## tetragonal Na$_2$AgAl$_4$Si$_2$ (I4/mmm, no. 139)
r2SCAN results
net magnetization: 0.00 Bohr magnetons per atom

## monoclinic CoMn$_3$N$_4$ (C2/m, no. 12)
r2SCAN results
maximum on-site magnetic moment: 3.19 μ_B
spontaneous magnetization: 0.00 T
modulus of the electron spin polarization P(E$_F$): 0.00 %
magnetic energy difference ΔE = E$_{other}$ − E$_{FM}$ (lowest-energy other order): -86 meV per magnetic atom

## monoclinic Au$_3$ScO$_6$ (C2/m, no. 12), temperature: 300
Boltzmann equation in PET-MAD, on a structure that the potential relaxed and DFT didn't results
relative coherence contribution to the lattice thermal conductivity at 300 K (BTE, machine-learned potential): 7.47 %
4-phonon scattering normalised by total scattering for heat-transporting modes at 300 K (phonon Boltzmann equation, MLFF): 20.3 %
mean free path above which phonons carry half of the heat at 300 K (Boltzmann transport, machine-learned potential): 14.3 nm
lattice thermal conductivity along the a axis at 300 K from the Boltzmann transport equation with a machine learning interatomic potential: 4.76 W m⁻¹ K⁻¹
κ$_L$ along b at 300 K (BTE, MLIP): 4.39 W m⁻¹ K⁻¹
lattice thermal conductivity along [001] at 300 K obtained by solving the BTE with MLIP force constants: 3.97 W m⁻¹ K⁻¹

## cubic TiNiZn$_2$(210) slab (F$\bar{4}$3m, no. 216), spin-paired calculation
r2SCAN results
work function: 4.30 eV

## cubic Cs$_2$CaHgF$_6$ (Fm$\bar{3}$m, no. 225)
a learned potential, Reuss's bound at 300 K, on a structure that the potential relaxed and DFT didn't results
Reuss-averaged bulk modulus B$_R$ at 300 K (ML potential): 57.3 GPa

## InGaAs2 (Pna21)
r2SCAN+rVV10 results
lattice thermal conductivity along the most conductive direction at 300 K (BTE, r2SCAN): 15.17 W m⁻¹ K⁻¹

## Li2BaS2 (I4/mmm), temperature: 300
Boltzmann equation in r2SCAN+rVV10 results
mean κ$_{lat}$ at T = 300 K obtained by solving the phonon Boltzmann equation with r2SCAN force constants: 4.77 W m⁻¹ K⁻¹
smallest principal value of the lattice thermal conductivity tensor at 300 K from the Boltzmann transport equation with r²SCAN: 4.10 W m⁻¹ K⁻¹
max-to-min anisotropy ratio of the phonon thermal conductivity at 300 K from r²SCAN BTE calculations: 1.24
mode-averaged phonon linewidth normalized by frequency at 300 K in r2SCAN with van der Waals corrections: 2.4 %
off-diagonal share of the lattice thermal conductivity at 300 K from r2SCAN Boltzmann transport: 3.10 %

## monoclinic La$_2$Ni$_2$O$_5$ (C2/c, no. 15)
r2SCAN+U results
density ρ: 6.89 g/cm^3
energy relative to competing phases: 92 meV/atom

## orthorhombic La$_2$W$_3$O$_{12}$ (Pbcn, no. 60)
r2SCAN0 results
computed energy gap: 7.44 eV

## monoclinic Cr$_2$TiV$_2$O$_{10}$ (P2$_1$/c, no. 14)
r2SCAN+U results
K$_0$: 127 GPa

## Ba2SiSb2As2 (Fdd2), temperature: 300, bands: hse06, carriers: electrons, doping: 19
phonons at Γ and the response to a field (r2SCAN) results
static dielectric constant used in AMSET: 20.8
ħω_po: 12 meV

## orthorhombic V$_2$O$_3$F (Cmcm, no. 63)
r2SCAN+U results
ΔH$_f$: -2.67 eV/atom

## rock-salt LaP (Fm$\bar{3}$m, no. 225)
HSE06 results
computed smallest valence-to-conduction band separation at the same k-point: 0.53 eV

## monoclinic InSbS$_3$(001) slab (P2$_1$/m, no. 11)
r2SCAN+rVV10 results
surface energy γ: 0.13 J m⁻²

## orthorhombic CaTi$_2$O$_4$(110) slab (Cmcm, no. 63)
r2SCAN results
work function: 2.22 eV

## cubic Ba$_2$CdTaO$_6$ (Fm$\bar{3}$m, no. 225)
r2SCAN results
density ρ: 7.48 g/cm^3
E$_{coh}$: 5.67 eV/atom
Fermi-level density of states: 0.507 per eV per atom

## hexagonal Ti$_5$Sb$_3$(11$\bar{2}$2) slab (P6$_3$/mcm, no. 193)
r2SCAN results
surface energy γ: 1.12 J m⁻²

## YCoSn (Pnma), double counting: fixed, bands: r2scan, kelvin: 600
r2SCAN+DMFT at 600 K with a fixed double counting, paramagnetic, with an assumed rate for phonons results
remark: with mostly assumed scattering
electrical resistivity at 600 K from dynamical mean-field theory: 137 μΩ-cm

## Tl2CaS2 (R-3m)
rev-vdW-DF2 results
mean atomic volume: 27.8 A^3/atom

## trigonal Sc$_3$Mg$_7$N$_2$ (P$\bar{3}$m1, no. 164)
r2SCAN results
K$_0$: 61 GPa

## orthorhombic BeAlAsTe (Pmn2$_1$, no. 31)
r2SCAN results
mean atomic volume: 22.8 A^3/atom

## triclinic Cs$_6$Ta$_5$ReOCl$_4$F$_{30}$(100) slab (P1, no. 1)
r2SCAN+rVV10 results
surface energy γ: 0.20 J m⁻²

## K3AgO (Pm-3m)
r2SCAN results
net magnetization: 0.00 Bohr magnetons per atom

## orthorhombic ZnAlNOF$_6$ (Pnma, no. 62)
r2SCAN+rVV10 results
ΔH$_f$: -2.51 eV/atom